{"formula": "an interstitial O2 molecule in amorphous In-Ga-Zn oxide (In:Ga:Zn = 5:1:6)", "case": "at a site beside a void where it rests at charge 0 as a triplet O2 molecule, with O bonded to no metal, and O bonded to no metal", "xc": "HSE06", "remark": "a learned potential made the glass; not checked against measurements, and a related check on crystals missed; one site in one model; includes a lasting rearrangement of the glass", "correlation energy U including structural relaxation [eV]": 0.39}
{"formula": "Si2Ti", "sg": "Fddd", "case": "Si_i defect, axes labelled so that c > b > a", "xc": "PBEsol + transition-state theory with r²SCAN vibrations", "remark": "the same calculation in r2SCAN missed its lab check on diffusion in compounds", "base-10 logarithm of the c-axis defect diffusivity in cm²/s at 300 °C": -5.5}
{"formula": "N atom adsorbed on the amorphous InGaZnO4 surface at 6.9 OH/nm²", "case": "adsorbate loading of 0.86 per nm²", "xc": "r²SCAN+rVV10", "remark": "one small patch, and a learned potential made the glass; the surface is metastable, as it has a lower form; a bond of the surface opens", "adsorbate charge state from Bader charge analysis (net charge, electron gain negative) [e]": -0.49, "adsorption-induced change in vacuum level, ΔE_vac [eV]": 0.12, "unsigned net spin moment of the adsorbate by Hirshfeld population analysis [μB]": 0.63}
{"formula": "N at the Ir/β-Si3N4 coincidence phase boundary, (111) plane of Ir against (0001) plane of β-Si3N4", "case": "interfacial solute density of one atom per 1.60 nm², 25:3 surface cells in coincidence at 30°, Si3N4 side strained by 3.2% and 3.2%", "xc": "r2SCAN", "remark": "not checked against measurements; an idealized interface, with no sites tried inside the Si3N4", "impurity segregation energy at the preferred site with respect to an interstitial position in bulk Ir (negative = exothermic) [eV]": -2.42}
{"formula": "fluorite CaF2", "case": "H_i-H_i, net charge 0 e", "xc": "r2SCAN", "mean QTAIM charge q(F) of 8 atoms 2.4 Å from the centre of the defect [e]": -0.85, "mean QTAIM charge q(Ca) of 6 atoms 2.7 Å from the centre of the defect [e]": 1.69}
{"formula": "CSi", "sg": "P63mc", "case": "Si substituting for C at the (0001) single Shockley-type stacking fault, (3,1) in Zhdanov notation,, 4H, Zhdanov notation read toward the Si face, charge state 0, relative to the same defect on the bulk cubic site", "xc": "PBEsol on rescaled r²SCAN geometries (VASP)", "remark": "not checked against measurements", "site energy at 0.9 Å from the fault center toward the cation face (cubic stacking) [eV]": 0.009, "site energy E_site in cubic (ABC) stacking at a distance of 1.6 Å from the central plane of the fault in the anion-face direction [eV]": 0.029}
{"formula": "polar-oriented Al0.25Ga0.75N with Si3N4 overlayers", "case": "N vacancy (charge -1; 1.4 Å into the amorphous Si3N4 from the interface at the N face (000-1) of Al0.25Ga0.75N; nearest its centre are Si at 1.0 Å, Si at 1.7 Å and Si at 2.0 Å) in a stack", "xc": "PBEsol on HSE06 geometries", "remark": "atoms' shifts narrowly missed their lab check; one small model of the interface", "defect-induced Si 2p BE shift in the initial-state approximation (one atom, 1.0 Å from the defect center) [eV]": -0.92, "defect-induced Si 2p BE shift in the initial-state approximation (one atom, 1.7 Å from the defect center) [eV]": -0.68, "defect-induced Si 2p BE shift in the initial-state approximation (one atom, 2.0 Å from the defect center) [eV]": -1.09, "defect-induced N 1s BE shift in the initial-state approximation (one atom, 2.5 Å from the defect center) [eV]": -0.20, "defect-induced N 1s BE shift in the initial-state approximation (one atom, 2.6 Å from the defect center) [eV]": -0.22, "initial-state contribution to the defect-induced N 1s binding-energy shift ΔEB, averaged over 2 atoms 2.7 Å from the defect center (algebraically lower of 2 distinct shifts at that distance) [eV]": -0.26}
{"formula": "O-vacancy defect near the Hf0.5Zr0.5O2(100) (orthorhombic)/SiO2 (amorphous) interface", "case": "0.3 Å into the orthorhombic Hf0.5Zr0.5O2 from interface 1, total charge 0, reaction: the O vacancy + H2 → 2 H on its cations", "xc": "HSE06", "remark": "one path at one site in one model; the bonds that change differ from those named; not checked against measurements", "energy of the transition state with respect to the neutral site plus free H2 [eV]": 1.47, "final-state energy on the reaction path, measured from the unreacted neutral site and isolated H2 [eV]": -0.25}
{"formula": "N2OSi2", "sg": "Cmc21", "case": "C_Si defect", "xc": "DD-RSH-CAM", "remark": "this charge state isn't settled", "shortest C–O separation, defect charge +2 [Å]": 1.32, "distance of the C atom from the lattice site, charge +2 [Å]": 0.51, "shortest C–N separation, defect charge +1 [Å]": 1.37, "distance of the C atom from the lattice site, charge +1 [Å]": 0.71, "shortest C–O separation, defect charge 0 [Å]": 1.43, "distance of the C atom from the lattice site, charge 0 [Å]": 0.09}
{"formula": "bare Mo(110) versus α-cristobalite SiO2(101) with 4.9 single silanols per nm²", "case": "initial uptake of MoOCl4 with no inhibitor, precursor partial pressure 10 Pa", "xc": "transition-state theory on rev-vdW-DF2//r²SCAN+rVV10 (no better than guessing on published processes)", "remark": "this method missed its lab check on sticking probabilities; first steps on ideal surfaces, not a film's selectivity; the limits are for a further step that takes 1 s or no time; this approach missed its lab check on selectivity; uptake on Mo(110) may be too high; uptake on hydroxylated cristobalite may be too low", "lower limit of log10 of the uptake rate on Mo(110) over that on hydroxylated cristobalite (250 °C)": 2.6, "lower limit of log10 of the uptake rate on Mo(110) over that on hydroxylated cristobalite (400 °C)": 2.9, "upper limit of log10 of the uptake rate on Mo(110) over that on hydroxylated cristobalite (250 °C)": 4.0, "upper limit of log10 of the uptake rate on Mo(110) over that on hydroxylated cristobalite (400 °C)": 4.1}
{"formula": "bixbyite In2O3", "sg": "Ia-3", "case": "interstitial Cl, in the lowest form on its migration path", "xc": "HSE06", "remark": "not checked against measurements", "algebraically smallest eigenvalue of Pij, the elastic dipole tensor, in the -1 charge state with EF at the valence-band edge (positive if the crystal expands) [eV]": 13.8, "elastic dipole P_mid (intermediate eigenvalue, positive for outward expansion of the crystal), charge -1, EF = VBM [eV]": 30.0, "maximum eigenvalue of the elastic dipole tensor Pij for q = -1 and EF = E_VBM (positive = expansive) [eV]": 30.0}
{"formula": "cubic AsB", "sg": "F-43m", "case": "In_B defect, neutral defects, 1 × 10²⁰ cm⁻³, 300 K, RTA", "xc": "HSE06 (partly with r²SCAN force constants) + T-matrix and Boltzmann transport", "remark": "the same calculation in r2SCAN missed its lab check; from a small supercell, whose images affect the defect strongly", "phonon frequency at 50% thermal conductivity accumulation [THz]": 4.0, "phonon mean-free-path threshold below which 50% of heat conduction occurs [nm]": 190}
{"formula": "a free-standing (110) film of 8 cation layers cut from polar orthorhombic (Pca21) ZrO2", "case": "polar axis c, with 1 HCl taken up on each face per 37 Å² cell", "xc": "r²SCAN+rVV10", "remark": "not checked against measurements", "effective coordination number (ECN) in cation layer 1 from the surface, top and bottom averaged": 5.9, "effective coordination number (ECN) in cation layer 2 from the surface, top and bottom averaged": 6.5, "effective coordination number (ECN) in cation layer 3 from the surface, top and bottom averaged": 6.8, "effective coordination number (ECN) in cation layer 4 from the surface, top and bottom averaged": 6.7}
{"formula": "isolated slab of 3 cation layers cleaved from bulk rutile TiO2 (P42/mnm) along the (101) plane", "case": "pristine surface", "xc": "one-shot HSE06 on r²SCAN+rVV10 orbitals and geometries", "remark": "this method missed its lab check; the k-mesh can miss a band edge", "ionisation potential from the bulk valence band maximum averaged over the two faces [eV]": 7.56}
{"formula": "capture of a free electron by vapor-phase AlCl(AsH3) with dissociation to AlCl⁻ + AsH3", "xc": "r²SCAN-D4//ωB97X-D3(BJ)", "remark": "not checked against measurements", "thermochemical threshold at 0 K [eV]": -0.23}
{"formula": "Rh", "sg": "Fm-3m", "case": "in uniaxial strain normal to (100), lateral lattice held", "xc": "r2SCAN", "remark": "run without spin, though a magnetic state lies lower at the highest stress; past the first instability in r2SCAN", "min. phonon freq. (12% tensile strain, small-supercell q-points, excl. Γ acoustic modes, imaginary if < 0) [THz]": -0.97, "min. phonon freq. (18% tensile strain, small-supercell q-points, excl. Γ acoustic modes, imaginary if < 0) [THz]": -3.29}
{"formula": "gaseous C4F10", "case": "name: decafluorobutane", "xc": "B2GP-PLYP-D3(BJ)//ωB97X-D3(BJ)", "vertical ionization potential [eV]": 13.03, "adiabatic IE [eV]": 12.13}
{"formula": "NbRh3", "sg": "Pm-3m", "case": "r2SCAN structure", "xc": "PBEsol + Boltzmann transport with a constant mean free path", "remark": "the same calculation in r2SCAN missed its lab check", "Hall carrier concentration nH at 295 K (from the magnitude of the mean RH) [×10²² cm⁻³]": 6.54, "295 K Hall mobility per nm of MFP [cm² V⁻¹ s⁻¹]": 1.03}
{"formula": "amorphous 5:1:3 indium-gallium-zinc oxide", "case": "Zn atom (bonded to 4 O at 1.99 to 2.18 Å), quenched structure 3, no defects", "xc": "r2SCAN", "remark": "such values missed their lab check; a learned potential made the glass", "⁶⁷Zn quadrupole coupling constant (C_Q) [MHz]": 36.8, "quadrupolar asymmetry parameter ηQ": 0.33}
{"formula": "MFM capacitor at V = 0 (film: Pca21 ZrO2 (111), both electrodes: Ti (0001))", "case": "6 cation planes thick, hcp Ti strained to fit the film, single domain, polarization counted from cubic fluorite", "xc": "PBEsol with a finer k-mesh on r²SCAN+rVV10 geometries", "remark": "the same calculation in HSE06 missed its lab check; the electrode is strained by up to 7.4%; an electrode reconstructed; an interface reacted", "electron Schottky barrier height with polarization pointing away from the interface [eV]": 0.75, "EC − EF at the interface that the polarisation points towards [eV]": 0.83, "hole SBH at the interface on the tail side of the polarization vector [eV]": 3.06, "hole Schottky barrier height with polarization pointing toward the interface [eV]": 2.97}
{"formula": "gaseous GeBr3I", "case": "name: tribromoiodogermane", "xc": "ωB97M-V without VV10//ωB97X-D3(BJ)", "electric dipole moment [D]": 0.63}
{"formula": "one W atom on an ideal, vacancy-free hexagonal bilayer SiO2 film (free-standing)", "xc": "RPBE on r²SCAN+rVV10 geometries", "remark": "the same calculation in r2SCAN+rVV10 missed its lab check; the top is a crossing of two electronic states", "saddle-point energy for permeation relative to the free atom [eV]": 2.06}
{"formula": "electron-attachment-induced cleavage of vapor-phase NHF into neutral NF and the atomic hydrogen anion", "xc": "ωB97M-V//ωB97X-D3(BJ)", "remark": "not checked against measurements", "thermochemical threshold at 0 K [eV]": 2.42}
{"formula": "a-SiO2 surface at a coverage of 4.1 Si-CH3 nm⁻²", "case": "etch step (*O)2Si(CH3)2 + HF(g) + H2O(g) → (*O)2SiF(CH3) + CH4(g) + H2O(g) (HF replacing CH3, with H2O as the proton's relay), at the Si atom initially bonded to two O (1.64, 1.65 Å) and two C (1.84, 1.85 Å), 1.85 Å bond cleaved, 1.45 nm² surface cell", "xc": "transition-state theory on r²SCAN+rVV10", "remark": "this method missed its lab check on barriers; may include the release of crowding strain; one patch of a glass that a learned potential made; one site of one small amorphous model", "log10 of the rate constant in s⁻¹ for passage from the adsorbed state through the TS at 25 °C": -21.2, "log10 of the rate constant in s⁻¹ for passage from the adsorbed state through the TS at 250 °C": -7.7, "log10 of the rate constant in s⁻¹ for passage from the adsorbed state through the TS at 600 °C": -0.5}
{"formula": "interstitial H at the asymmetric 70° grain boundary (10 -6 -4 1)/(8 -6 -2 -9) in hcp Ru", "case": "site ranked 58 of 112 from the most stable by a learned potential, 0.99 solute atoms per nm²", "xc": "PBEsol + Landauer transport", "remark": "the same calculation in r2SCAN missed its lab check on pure metals' clean boundaries; it moved off that site as it relaxed", "added area-specific resistance vs. the undoped boundary [fΩ m²]": 0.008, "specific resistance [fΩ m²]": 0.770, "mean electron reflectance with the (10 -6 -4 1) grain as the incident side [%]": 51.8, "mean electron reflectance with the (8 -6 -2 -9) grain as the incident side [%]": 57.7, "specific Landauer conductance (per unit area) [×10¹⁵ S/m²]": 0.7108}
{"formula": "gas-phase reaction GeMe3(NHiPr) → GeHMe3 + HN=CMe2", "xc": "ωB97M-V//PBE0-D3(BJ)", "remark": "not checked against measurements", "ΔH_298K for the reaction [kJ/mol]": 87.2, "Gibbs free energy of reaction at 298 K and 1 bar [kJ/mol]": 38, "Gibbs free energy of reaction at 500 K and 1 bar [kJ/mol]": 2, "Gibbs free energy of reaction at 700 K and 1 bar [kJ/mol]": -33}
{"formula": "initially unpassivated aluminum (111) surface with oxygen adsorbed to an areal density of 21.8 atoms/nm²", "case": "periodic surface cell, 0.83 nm² in area", "xc": "r²SCAN+rVV10", "remark": "a rebuilt layer, which a real surface needn't reach", "total number of ruptured back bonds in the cell": 26}
{"formula": "free pair of neutral chromium and silver atoms", "case": "lowest unrestricted SCF solution located", "xc": "scalar-relativistic MP2", "remark": "unlike r2SCAN's", "net number of unpaired electrons at 1.1 Å": 1, "net number of unpaired electrons at 1.2 Å": 1, "net number of unpaired electrons at 1.3 Å": 1}
{"formula": "amorphous In-Zn oxide (In:Zn = 2:1)", "case": "O atom (bonded to 2 In and 2 Zn at 1.97 to 2.19 Å), defect-free, quenched sample 2", "xc": "LAK on r²SCAN geometries", "remark": "such values missed their lab check; a learned potential made the glass", "¹⁷O C_Q [MHz]": 3.17}
{"formula": "surface reaction AlCl3(ads) + ScI3(ads) → AlCl3I(ads) + ScI2(ads) on Al/Sc-terminated Al3Sc(111)", "xc": "harmonic transition-state theory on RPBE//rev-vdW-DF2", "remark": "only an estimate, as no saddle converged; further bonds break past the saddle", "log10 of the forward rate constant in s⁻¹ at 200 °C, per site at unit coverages": -0.1, "log10 of the forward rate constant in s⁻¹ at 300 °C, per site at unit coverages": 2.0, "log10 of the forward rate constant in s⁻¹ at 400 °C, per site at unit coverages": 3.5, "log10 of the reverse rate constant in s⁻¹ at 300 °C, per site at unit coverages": 12.2}
{"formula": "adsorbate-free Si(100) with buckled Si-Si dimers in a p(2×2) arrangement", "case": "reacted SiH3(NEt2) (split into SiH3 (on Si) and C4H10N (on Si)), coverage = 0.85/nm2", "xc": "r²SCAN on r²SCAN+rVV10 geometries", "remark": "other products may be lower", "vacuum level (VL) shift due to the adsorbate, referenced to the adsorbate-free surface [eV]": -0.51}
{"formula": "clean Y2O3(111) surface of the bixbyite phase", "case": "reaction Y* + BF3(g) → [1 B in Y's place]* + YF3(g) at a top Y atom (originally bonded to 5 O), periodic surface cell, 1.94 nm² in area", "xc": "rev-vdW-DF2//r²SCAN+rVV10", "remark": "not checked against measurements", "ΔE of the conversion reaction [eV]": 2.29}